Computed values

formula & case & theory & result \\
\hline
La-doped rocksalt Zn$_{0.67}$Mg$_{0.33}$O with La on 8.33% of cation sites and charge-compensating cation vacancies on 4.17% & cell and ions relaxed to zero stress, single Zn$_{26}$Mg$_{16}$La$_4$O$_{48}$ SQS cell & r2SCAN+rVV10 & mean Bader charge of Zn 1.30 e; mean Bader charge of Mg 1.75 e; mean Bader charge of La 2.04 e; mean Bader charge of O -1.46 e \\
layered hexagonal (held flat) Zn0.67Mg0.33O with S on 2.08% of the anion sites & stress-free, one quasi-random Zn32Mg16O47S cell & r2SCAN+rVV10 & mean Bader charge of Zn 1.29 e; mean Bader charge of Mg 1.74 e; mean Bader charge of O -1.45 e; mean Bader charge of S -1.11 e \\
wurtzite-type ZnO with calcium substituted on 25% of the cation sites & (0001) growth plane, -2% biaxial strain, disorder represented by a single quasi-random Zn$_{36}$Ca$_{12}$O$_{48}$ supercell & r2SCAN+rVV10 & mean Bader charge of Zn 1.27 e; mean Bader charge of Ca 1.53 e; mean Bader charge of O -1.33 e \\
wurtzite-type ZnS with magnesium substituted on 33.3% of the cation sites & cell and ions relaxed to zero stress, single Zn$_{32}$Mg$_{16}$S$_{48}$ SQS cell & r2SCAN+rVV10 & mean Bader charge of Zn 0.97 e; mean Bader charge of Mg 1.67 e; mean Bader charge of S -1.21 e \\